crystal; space group; case; theory; remark; result
Pd; -; slab cut parallel to the (111) plane, ca. 11 Å thick, outermost palladium exchanged for gold; MS2; -; WF 5.29 eV
orthorhombic TiGeO₄; #65; Ge-site Pd, 1 of 4 replaced; SevenNet-0+D3(BJ) (machine-learned potential); -; substitution energy 4.88 eV
trigonal Ge₃Si; #156; neutral Ge monovacancy (site 9 of 9), 36-site supercell, μ_Si at the Si-rich limit; PBE; doubtful; ΔEf 2.28 eV
tetragonal GeSc₂Te₄; #119; Ge-site In, 1 of 5 replaced; LDA; doubtful: it includes the strain energy of another functional's geometry; substitution energy 0.04 eV
IrSbTe; Pca21; (100) surface, 6.4 Å film; HSE06@PBE; -; ionization potential (IP) 5.17 eV
Sc₂SeTe₂; -; freestanding sheet; PBE; doubtful; conduction band minimum below the vacuum level 4.70 eV
orthorhombic NbTa₂Ge₆; #21; (001) facet, film 20.4 angstroms in thickness; r2SCAN; -; WF 4.44 eV
wurtzite ZnS; P63mc; Ga substituting for Zn, 12.5% Ga; PBEsol; -; "cell length a 3.823 Å; length of lattice vector c 6.243 Å; ⟨dNN⟩ (dopant site, 4-fold coordination) 2.442 Å; relative change in volume per atom 2.848 %"